Formula & Space group & Theory & Magnitude of the Cr quadrupole coupling constant [MHz] & Highest ν$_{NQR}$(Cr) [MHz] \\
\hline
monoclinic BiCrSe$_{2}$ & P2$_{1}$/m & r2SCAN+rVV10 & 2.51 & 1.30 \\